Calculated properties

compound  space group  system  method  remark  highest stable defect charge state [e]
ordered Mg₀.₅Zn₀.₅Se  No. 115  Er_Zn, chemically ordered alloy  DD-RSH-CAM  the carriers may be the host's own; a further charge may be stable; this method missed its lab check  1